formula & case & functional & remark & result \\
\hline
*CH3NHCH2 → *CH3NHCH + *H over W(110) & - & RPBE//rev-vdW-DF2 & not checked against measurements & reaction energy (each species adsorbed separately) -0.42 eV \\
amorphous MoO3 with 4.1 OH per nm² (a model of molybdenum's native oxide) & reaction EtOH → OEt* + H* (by O-H scission; EtOH = ethanol), 1.46 nm² cell & r2SCAN+rVV10 & not checked against measurements; one patch of a glass that a learned potential made & reaction energy (from the separated reactants to the adsorbed products) -0.83 eV \\
bare Ru(0001) surface & reaction HfCp(OMe)3 → C8H13HfO3* + H* (by C-H scission; HfCp(OMe)3 = (cyclopentadienyl)trimethoxohafnium) at a full inhibitor layer of butanethiol (bound by BuSH → C4H9S* + ½ H2; 5.7 per nm²), less one molecule per cell,, 1.57 nm² supercell & optB88-vdW//r2SCAN+rVV10 & not checked against measurements & reaction energy (from the separated reactants to the adsorbed products) -0.03 eV \\
splitting of chemisorbed CH2 into adsorbed CH and a hydrogen adatom on Si-terminated CoSi2(111) & - & optB88-vdW//rev-vdW-DF2 & not checked against measurements & reaction energy (each species adsorbed separately) 0.84 eV \\